First-principles data

Calculations on IrMg₃O₆ (P-31c, trigonal) with r²SCAN yield a gain of a spin spiral over the lowest collinear order of 3.0 meV per magnetic atom, a twist of the spin spiral of 476 ° per nm and a period of the spin spiral of 8 Å.
With r2SCAN+rVV10, we obtain for Mn₃ZnTe₄ (I-42m, tetragonal) a gain of a spin spiral over the lowest collinear order of 0.0 meV per magnetic atom, a twist of the spin spiral of 0 ° per nm and an angle from collinear of the spiral's nearest spins that turn of 0.00 °.